{"formula": "Ir adatom on suspended single-layer 1H-MoS₂ with a single Nb_Mo substitution", "xc": "RPBE on r2SCAN+rVV10 geometries", "remark": "not checked against measurements; assumes that the spin changes freely", "cross-layer diffusion barrier starting at the landing site [eV]": 3.42}
{"formula": "one Ti atom on free-standing graphene with a six-atom hole (one ring) whose 6 rim atoms each carry one F", "xc": "r2SCAN+rVV10", "remark": "not checked against measurements; a trap on the path costs more to leave", "cross-layer diffusion barrier starting at the landing site [eV]": 0.51}